Simulation summary

compound & symmetry & system & theory & remark & result \\
\hline
4H-silicon carbide & No. 186 & pair made of the hydrogen interstitial and a substitutional chlorine impurity at the carbon site, C_k site, net magnetic moment 0 μB when the charge is +2 and 1 μB when it is +1 & DD-r2SCAN & - & charge-state transition level (2+/+) referenced to the VBM 2.36 eV; charge-state transition level (2+/+) under the CBM 1.14 eV \\
diamond cubic Si & Fd-3m & S on Si's site next to interstitial O, in its lowest form at each charge & DD-r2SCAN & - & charge-state transition level (2+/+) referenced to the VBM 0.37 eV; d(E$_T$ − E$_V$)/dp, +2/+1 level 14 meV/GPa; pressure coefficient of E$_C$ − ε(+2/+1) -31 meV/GPa \\
ordered Hf$_{0.5}$Zr$_{0.5}$O$_2$ & No. 65 & substitutional tungsten impurity at the zirconium site & hybrid DFT (HSE06) & spin-orbit coupling matters here, and is left out; less sure for a partly filled d or f shell; a charge may not be stable; the carriers may be the host's own; the host's gap may be too narrow & charge-state transition level (−/3−) referenced to the VBM 5.28 eV; charge-state transition level (−/3−) under the CBM 0.07 eV \\
sapphire (aluminum oxide) & - & substitutional beryllium impurity at the aluminum site & DD-RSH-CAM & a charge may not be stable; the carriers may be the host's own; the host's gap may be too wide; this method missed its lab check & charge-state transition level (+/0) referenced to the VBM 2.28 eV \\
monoclinic HfO2 & P21/c & N on O's site next to Ta on Hf's site, on the O site with 3 Hf neighbours at a mean 2.08 Å, net spin 0 μB at charge +2 and 1 μB at charge +1 & hybrid DFT (HSE06) & one charge is never the lowest (negative U) & charge-state transition level (2+/+) referenced to the VBM 1.50 eV; charge-state transition level (2+/+) under the CBM 4.22 eV \\
α-quartz silicon dioxide & - & pair made of a substitutional tin impurity at the silicon site and a substitutional fluorine impurity at the oxygen site, lowest formation energy configuration for each q & DFT (r2SCAN) & not checked against measurements & charge-state transition level (+/0) referenced to the VBM 2.91 eV; d(E$_T$ − E$_V$)/dp, +1/0 level 143 meV/GPa; pressure coefficient of E$_C$ − ε(+1/0) -50 meV/GPa \\
ZrSiO4 & I41/amd & Sb on Si's site & r2SCAN with HSE06 band edges & a charge may not be stable; the host's gap may be too narrow; this method missed its lab check & charge-state transition level (+/0) referenced to the VBM 3.69 eV; charge-state transition level (+/0) under the CBM 2.76 eV; charge-state transition level (0/−) referenced to the VBM 3.78 eV; charge-state transition level (0/−) under the CBM 2.66 eV \\
3R-molybdenum disulphide & - & substitutional bromine impurity at the sulfur site, Wyckoff 3a site, 3-fold coordinated by Mo, mean neighbour distance 2.40 Å & G₀W₀@r2SCAN + r2SCAN+rVV10 relaxation energies & not converged with the cell's size; not checked against measurements & charge-state transition level (+/0) referenced to the VBM 0.89 eV \\